Compound, Case, Functional, Cu-O distance (bond that the reaction breaks) [Å], Cu-O Mayer bond order (bond that the reaction breaks), Si-N distance (bond that the reaction breaks) [Å], Si-N Mayer bond order (bond that the reaction breaks), Cu-N distance (bond that the reaction forms) [Å], Cu-N Mayer bond order (bond that the reaction forms)
an intermediate of the gas-phase ligand exchange Cu(dmap)2 + SiH3N(CH3)2 → Cu(N(CH3)2)(dmap) + SiH3OCH(CH2N(CH3)2)(CH3), "doublet, with both the old and the new bonds; dmap: 1-dimethylamino-2-propoxide", ωB97X-D3(BJ), 1.96, 0.74, 1.82, 0.81, 2.06, 0.43